* W substituting for Ni at the Σ5 (210)[001] symmetric tilt grain boundary in CsCl-type NiAl, 1.36 solute atoms per nm²: r²SCAN shortest W-Ni distance 2.42 Å, shortest W-Al distance 2.55 Å, Bader charge of the W solute -1.96 e, expansion normal to the boundary, relative to the clean one 0.04 Å